Computed values

formula & system & method & remark & log10 of the forward rate per vacant site (s⁻¹) from the gas at a reactant partial pressure of 1 Torr and 25 °C & log10 of the forward rate per vacant site (s⁻¹) from the gas at a reactant partial pressure of 1 Torr and 250 °C & log10 of the forward rate per vacant site (s⁻¹) from the gas at a reactant partial pressure of 1 Torr and 600 °C & base-10 logarithm of the first-order rate constant in s⁻¹ for reaction of the adsorbed reactant at 25 °C \\
\hline
fluorine-passivated Si(100)-2×1 surface with one fluorine atom on each dimer atom & etch step (*Si)2(*SiF)Si• + NF3(g) → (*Si)2(*SiF)SiF + NF2(g) (the dangling bond taking F from NF3), A$_{cell}$ = 1.18 nm² & transition-state theory on HSE06-D3(BJ)//r2SCAN+rVV10 with a ωB97M-V cluster correction & r2SCAN+rVV10 missed its lab check on barriers; semilocal DFT tends to lower or remove radicals' barriers & -2.6 & -0.2 & 1.3 & 6.3 \\